First-principles data

crystal; space group; case; method; remark; result
Ti2TaNbC4; P4mm; (110) surface, 6.6 Å film; HSE06 hybrid DFT; -; density of states within about 0.2 eV of the Fermi energy 0.213 states/eV per atom
cubic zirconium trialuminide; -; (111) facet, 7.1 Å slab; DFT (PBEsol); -; density of states within about 0.2 eV of the Fermi energy 0.490 states/eV per atom
MnCu₂Zn₆; C2/m, no. 12; -; r²SCAN+rVV10; not the ground state; "density of states within about 0.2 eV of the Fermi energy 0.328 states/eV per atom; spin polarisation near the Fermi level -27.91 %; maximum local spin moment 3.863 μB"
Y3Zn2Ga; P4/mmm; (110) surface, 9.9 Å film; HSE06 hybrid DFT; -; density of states within about 0.2 eV of the Fermi energy 0.827 states/eV per atom
ZrCoNiZn; F-43m, no. 216; (110) facet, 6.3 Å slab; r2SCAN meta-GGA; -; density of states within about 0.2 eV of the Fermi energy 0.748 states/eV per atom
Sc₂CoAs; Amm2, no. 38; -; DFT-LDA; -; "density of states within about 0.2 eV of the Fermi energy 0.734 states/eV per atom; average electron speed at the Fermi level 2.037 10⁵ m/s"
MoAl; P4/nmm, no. 129; (100) facet, 8.0 Å slab; HSEsol; -; density of states within about 0.2 eV of the Fermi energy 0.748 states/eV per atom
AuZn; P213; -; HSE06 hybrid DFT; doubtful; density of states within about 0.2 eV of the Fermi energy 0.219 states/eV per atom
Ta₂TiSiC₄; P3m1, no. 156; -; HSE06 hybrid DFT; -; density of states within about 0.2 eV of the Fermi energy 0.353 states/eV per atom
Ta₂VC₂; R-3m, no. 166; (11-20) facet, 6.1 Å slab; DFT (PBEsol); -; density of states within about 0.2 eV of the Fermi energy 0.768 states/eV per atom
SrCoSi; P4/nmm; (100) surface, 3.9 Å film; HSE06 hybrid DFT; -; density of states within about 0.2 eV of the Fermi energy 0.436 states/eV per atom
Sc₃Ga₄Ge₂; P-62m, no. 189; (10-10) facet, 11.9 Å slab; HSE12; -; density of states within about 0.2 eV of the Fermi energy 0.361 states/eV per atom
TiSn₂; Fddd, no. 70; (010) facet, 4.8 Å slab; HSEsol; -; density of states within about 0.2 eV of the Fermi energy 0.330 states/eV per atom
manganese ditelluride; P-3m1, no. 164; sheet, 3-layer stack; LDA (VWN); -; "density of states within about 0.2 eV of the Fermi energy 0.689 states/eV per atom; spin polarisation near the Fermi level -3.12 %; maximum local spin moment 3.197 μB"
Ti₃C₂N; Immm, no. 71; (010) facet, 8.5 Å slab; r²SCAN-L; -; density of states within about 0.2 eV of the Fermi energy 0.222 states/eV per atom
Ba₃Pd₂Zn₄; C2/m, no. 12; -; MVS; -; density of states within about 0.2 eV of the Fermi energy 0.636 states/eV per atom